Simulation summary

With r2SCAN+U with the gap of HSE06, with independent particles, we obtain for CrF<sub>3</sub> in R-3c a thin-film extinction coefficient (k) at λ = 365 nm of 0.00 and a refractive index n of the film at 365 nm of 1.64.

With r2SCAN+U with the gap of HSE06, with independent particles, we obtain for CrO<sub>6</sub>TaTi in P4<sub>2</sub>nm a thin-film extinction coefficient (k) at λ = 365 nm of 0.00 and a refractive index n of the film at 365 nm of 2.58.

Calculations on UNi4Pt in F-43m with r2SCAN, with independent particles yield a thin-film extinction coefficient (k) at λ = 365 nm of 3.05 and a refractive index n of the film at 365 nm of 2.29.

Calculations on CaMoO3 in Pnma with r2SCAN+U with the gap of HSE06, with independent particles yield a thin-film extinction coefficient (k) at λ = 365 nm of 0.36 and a refractive index n of the film at 365 nm of 2.68.

With r2SCAN, with independent particles, we obtain for S<sub>2</sub>Sm<sub>4</sub>Sn in Cmcm a thin-film extinction coefficient (k) at λ = 365 nm of 1.90 and a refractive index n of the film at 365 nm of 2.07.

Calculations on Se<sub>5</sub>Ti in Cmcm with r2SCAN, with independent particles yield a thin-film extinction coefficient (k) at λ = 365 nm of 1.91 and a refractive index n of the film at 365 nm of 3.08.

Calculations on Fe<sub>3</sub>MnO<sub>5</sub> in Cmcm with r2SCAN+U with the gap of HSE06, with independent particles yield a thin-film extinction coefficient (k) at λ = 365 nm of 0.58 and a refractive index n of the film at 365 nm of 2.79.

With r2SCAN, with independent particles, we obtain for Ag<sub>2</sub>Er<sub>3</sub>Ga<sub>9</sub> in Immm a thin-film extinction coefficient (k) at λ = 365 nm of 3.60 and a refractive index n of the film at 365 nm of 2.39.

With r2SCAN+U with the gap of HSE06, with independent particles, we obtain for Fe<sub>11</sub>O<sub>24</sub>Ti<sub>5</sub> in P1 a thin-film extinction coefficient (k) at λ = 365 nm of 0.48 and a refractive index n of the film at 365 nm of 2.79.

With r2SCAN+rVV10, with independent particles, we obtain for La<sub>4</sub>ScTe<sub>5</sub> in R-3m a thin-film extinction coefficient (k) at λ = 365 nm of 0.75 and a refractive index n of the film at 365 nm of 2.75.

Calculations on Co<sub>3</sub>Ni<sub>2</sub>Y in Cmmm with r2SCAN, with independent particles yield a thin-film extinction coefficient (k) at λ = 365 nm of 2.92 and a refractive index n of the film at 365 nm of 1.79.

Calculations on CaF<sub>7</sub>RbZr in Cmcm with r2SCAN with the gap of HSE06, with independent particles yield a thin-film extinction coefficient (k) at λ = 365 nm of 0.00 and a refractive index n of the film at 365 nm of 1.47.